DFT results

Calculations on Bi3N8V3 [Pm, No. 6] with GGA-PBE yield a calculated band-gap energy of 0.76 eV.
With r²SCAN, we obtain for CGeSn2 [Pm, No. 6] (at a pressure of 3 GPa) a calculated band-gap energy of 0.00 eV.
Calculations on ordered In0.5Ga0.5P0.5As0.5 [R3m, No. 160] with HSEsol yield a calculated band-gap energy of 0.62 eV.
Calculations on CuPtTe2 [P4/mmm, No. 123] with r²SCAN yield a calculated band-gap energy of 0.00 eV.
With r²SCAN, we obtain for Ni3Sb2Sn2 [C2/m, No. 12] (+2% (001) biaxial strain) a calculated band-gap energy of 0.00 eV.
With HSE, we obtain for ordered Sc0.5Al0.5N [P-4m2, No. 115] a calculated band-gap energy of 3.32 eV.
With GGA-PBE, we obtain for InN3Sc2 [I4/mmm, No. 139] a calculated band-gap energy of 0.57 eV.
With r²SCAN, we obtain for PtSTe [P63mc, No. 186] a calculated band-gap energy of 0.00 eV.